{"compound": "SrAg2GeTe4", "space_group": "I222", "method": "r2SCAN+rVV10", "net magnetic moment [μB/atom]": 0.00}
{"compound": "AgBi2F12", "space_group": "P-1", "method": "r2SCAN+D4", "net magnetic moment [μB/atom]": 0.00}
{"compound": "Sc2SiS", "space_group": "R-3m", "method": "DFT-r2SCAN", "net magnetic moment [μB/atom]": 0.00}
{"compound": "3R-niobium disulfide", "method": "r2SCAN+rVV10", "net magnetic moment [μB/atom]": 0.00}
{"compound": "Ge2Te3", "space_group": "P-1", "method": "r2SCAN+rVV10", "net magnetic moment [μB/atom]": 0.00}
{"compound": "CaMg3Zn12Se16", "space_group": "I-4m2", "method": "r2SCANh", "net magnetic moment [μB/atom]": 0.00}
{"compound": "alpha-PbO2-type germanium dioxide", "method": "DFT-PBEsol", "net magnetic moment [μB/atom]": 0.00}
{"compound": "CoGa4", "space_group": "Im-3m", "method": "DFT-r2SCAN", "net magnetic moment [μB/atom]": 0.21}
{"compound": "NiPdSi2", "space_group": "P21/m", "method": "DFT-PBEsol", "net magnetic moment [μB/atom]": 0.00}
{"compound": "ZrZn3", "space_group": "P63/mmc", "method": "DFT (LDA)", "net magnetic moment [μB/atom]": 0.00}
{"compound": "PbMg(BO3)2", "space_group": "R-3", "method": "r2SCAN+rVV10", "net magnetic moment [μB/atom]": 0.00}
{"compound": "normal spinel magnesium orthotitanate", "method": "DFT-r2SCAN", "net magnetic moment [μB/atom]": 0.00}
{"compound": "Ruddlesden-Popper K3Zn2F7", "method": "DFT-HSE06", "net magnetic moment [μB/atom]": 0.00}
{"compound": "Cd4ZnS5", "space_group": "R3m", "method": "r2SCAN+rVV10", "net magnetic moment [μB/atom]": 0.00}
{"compound": "Cu2TiAl", "space_group": "Fm-3m", "method": "DFT-r2SCAN", "net magnetic moment [μB/atom]": 0.00}
{"compound": "MnP-type platinum monogermanide", "space_group": "Pnma", "method": "DFT-r2SCAN", "net magnetic moment [μB/atom]": 0.00}
{"compound": "Ra3Bi2O8", "space_group": "R-3m", "method": "DFT-r2SCAN", "net magnetic moment [μB/atom]": 0.00}
{"compound": "Sb4SiSe7", "space_group": "P-3m1", "method": "HSE06+D3", "net magnetic moment [μB/atom]": 0.00}
{"compound": "Zn4Fe4Rh3TiO16", "space_group": "C2/c", "method": "DFT-HSE06", "net magnetic moment [μB/atom]": 0.04}
{"compound": "Sc5GeSe5", "space_group": "C2/m", "method": "DFT-r2SCAN", "net magnetic moment [μB/atom]": 0.00}
{"compound": "Zr6Sb2N", "space_group": "Amm2", "method": "DFT-r2SCAN", "net magnetic moment [μB/atom]": 0.10}
{"compound": "HfTeSe4", "space_group": "P2/m", "method": "vdW-DF-cx", "net magnetic moment [μB/atom]": 0.00}
{"compound": "Ta2V3Ru", "space_group": "P-3m1", "method": "r2SCAN+rVV10", "net magnetic moment [μB/atom]": 0.00}
{"compound": "dufrénoysite (Pb2As2S5)", "method": "r2SCAN+rVV10", "net magnetic moment [μB/atom]": 0.00}